Simulation summary

| Compound | Space group | Functional | Remark | E<sub>f</sub> [eV per atom] |
|---|---|---|---|---|
| NbNi<sub>2</sub>Al<sub>3</sub> | P4/mmm, no. 123 | vdW-DF | - | -0.52 |
| ZnIn2TiO6 | R3 | DFT-LDA | - | -2.22 |
| Sr<sub>2</sub>PdPtH<sub>8</sub> | C2/m, no. 12 | PET-MAD-S 1.6 (machine-learned potential) | - | -0.47 |
| gadolinium indate | R-3c, no. 167 | MACE-MPA-0 (machine-learned potential) | - | -2.54 |
| AlPdNiIn | F-43m, no. 216 | r2SCAN meta-GGA | - | -0.46 |
| SrLiBi | P-6m2, no. 187 | r2SCAN+SOC | - | -0.88 |
| BaLaTe2 | R-3m | DFT-LDA | - | -1.68 |
| Ga3AlInBi3Sb2 | P1 | PBEsol+D3 | doubtful: it includes the strain energy of another functional's geometry | 0.00 |